1. IrYP [P-6m2, hexagonal]: DFT-PBEsol (remark: without LO-TO splitting) maximum zone-center phonon frequency (no LO-TO splitting) 367 1/cm
2. CTe2 [P42/mnm]: rVV10 CBM effective mass 0.57 m_0
3. ZrTaMo4 [Cmmm], +3.6% shear strain between [010] and [001]: PBEsol+DMFT maximum dynamically screened moment of a d shell in the paramagnetic state 0.007 μ_B, highest instantaneous on-site magnetic moment of the d electrons 1.749 μ_B, quasiparticle mass enhancement 1.062
4. VWTa2Se8 [P3m1, trigonal]: rev-vdW-DF2 formation enthalpy -0.71 eV per atom
5. IrAsO4 [C2/c, monoclinic]: MACE-MPA-0 (machine-learned potential) bulk elastic modulus 105 GPa
6. ZrCu2Pb [P63/mmc]: DFT (LDA) (remark: doubtful: it includes the strain energy of another functional's geometry) formation enthalpy -0.12 eV per atom
7. NiPt2Ti3Si3 [Imm2, orthorhombic]: DFT-PBEsol harmonic mean of the directional hole effective masses 1.388 m_0
8. In4NPAs2 [P-4m2, tetragonal]: DFT-PBEsol (remark: without LO-TO splitting) maximum zone-center phonon frequency (no LO-TO splitting) 379 1/cm
9. SnPb6O8 [Fm-3m, cubic]: TPSS formation enthalpy -1.11 eV per atom
10. MnMgTeO6 [P312, trigonal]: DFT (r2SCAN) (remark: not the ground state) net magnetization 0.33 Bohr magnetons per atom
11. NaTlAs [C2/m]: DFT (r2SCAN) mean distance d_avg of the 4 nearest atoms from the Tl site 3.076 Å
12. Al5Ti4Ir [P4/mmm, tetragonal]: DFT (r2SCAN) a-axis lattice constant 2.854 Å, unit cell dimension c 19.23 Å, volumetric mass density 5.498 g/cm^3, average nearest-neighbor distance 2.759 Å
13. In2Ba2O5 [Ima2, orthorhombic], (001) plane strained biaxially by +1%: HLE17 (remark: doubtful) harmonic mean of the directional hole effective masses 0.997 m_0
14. NbLaO4 [I4_1/a, tetragonal]: MACE-MPA-0 (machine-learned potential) formation enthalpy -3.28 eV per atom
15. CsBe4As2P [C2/m]: hybrid DFT (HSE06) calculated band gap 0.63 eV
16. MgTiH6 [R-3]: DFT-PBEsol DOS within ~0.2 eV of EF 0.244 states/eV per atom